First-principles data

According to r²SCAN ΔSCF on r²SCAN+rVV10 geometries, a surface Al atom (bonded to F and 3 N; 1.7 Å below the adsorbate-free surface's top heavy atom; one of 3 alike) beside intact adsorbed SiMe3Cl on partially F-terminated AlN(0001) (three F to every four top Al atoms) (coverage 1.00 per nm²) (remark: its lab check passed, but had no case like this; the slab has an unscreened polarization field; the slab's own field lowers the top's lines by roughly 0.55 eV against the substrate's; its calibration, in a metal, may not carry over; at best metastable, as a reacted form is lower; a bond of the surface opens) has a core-level Al 2p3/2 binding energy (from the vacuum level of the adsorbate-free surface, calibrated to one measured line) of 79.73 eV.
According to hybrid DFT (HSE06), a W substitutional on Hf (WHf) in o-HfO2 [Pca21] (charge -2, spin 1, about C1 symmetry, nucleus: O with 3 Hf at 2.02 to 2.76 Å and 1 W at 2.09 Å, 2.09 Å from the atom with the most spin) (remark: this charge is never the stable one; the electron may be partly the host's own) has a principal ¹⁷O hyperfine value (smallest in size) of 0.99 MHz, a principal ¹⁷O hyperfine value (middle in size) of -2.08 MHz, a principal ¹⁷O hyperfine value (largest in size) of 7.27 MHz and a core-polarization part of the isotropic ¹⁷O hyperfine coupling of 1.40 MHz.
According to DLPNO-CCSD(T)/CBS//B3LYP-D4 plus ωB97M-V/SMD solvation, the aqueous cleavage of the Si-N bond of SiF3-NHSiH3 (a cluster model of silicon nitride) by water (no further explicit waters, etchant at 1 mol/L, associative path) (remark: this method missed its lab check; the change with temperature is unreliable; ωB97M-V's Si-N barriers are far below those from measured etch rates) has a log10 of the Eyring rate per bond in s⁻¹ (80 °C, in pure water) of -5.1 and a log10 of the Eyring rate per bond in s⁻¹ (160 °C, in pure water) of -2.7.
According to HISS, a (V_O + 2H) defect near the interface of orthorhombic Hf0.5Zr0.5O2(100) on an amorphous Al2O3 layer (0.7 Å into the amorphous Al2O3 from interface 1) (remark: one site in one model; the passivant doesn't stay bonded at the defect; the same calculation in HSE06 missed its lab check) has a transition level above valence band of orthorhombic Hf0.5Zr0.5O2 (+4/+2) of 3.21 eV.
According to r²SCAN+rVV10//rev-vdW-DF2, the reaction HCHO* → HCO* + H* on Mo(110) precovered with 10.7 O per nm² (1.12 nm² cell) (remark: not checked against measurements; the layer rearranges into a lower form than its reference; the layer has a lower arrangement that the search missed) has a reaction energy (each species adsorbed separately) of -0.22 eV.
According to r²SCAN+rVV10, wz-GaN:Li,P with 12.5% Li and 12.5% P as percentages of all cation sites (stress-free, one quasi-random Ga36Li6P6N48 cell, lowest unconstrained path found for polarization reversal in 48 formula units) has a volume per cation site (at the transition state) of 22.42 Å³, a c/a ratio (at the transition state) of 1.633 and a calculated band gap (at the transition state) of 0.6 eV.
According to r²SCAN+rVV10, a parallel bilayer of GaSe in AbbA BccB stacking (under a vertical pressure of 2 GPa, sites lettered from the bottom, anions in capitals) (remark: not checked against measurements) has an interlayer spacing between the facing atomic planes of 3.012 Å, an electrostatic potential step (vacuum above minus below) of -32.9 mV, an interlayer shear mode of rigid layers of 19.0 cm-1, an interlayer breathing mode of rigid layers of 36.1 cm-1, a mean electrostatic potential at the upper layer's atoms minus the lower's of -34.0 mV and an electron transfer from the lower layer to the upper of 1.35 ×10¹² cm⁻².
According to HSE06 ΔSCF, an O atom (bonded to 2 Si at 1.63 Å with an angle of 151°; 6.0 Å from the defect's centre; 5.0 Å into the amorphous SiO2 from the other interface) at interstitial H (charge +1; 4.7 Å into the amorphous SiO2 from the interface) in a stack of SiO2 on Si(001) under 1.5% in-plane biaxial tension (remark: atoms' shifts narrowly missed their lab check; one small model of the interface) has a core-level O 1s binding-energy shift (relative to the mean line inside the amorphous SiO2 without the defect) of 0.56 eV.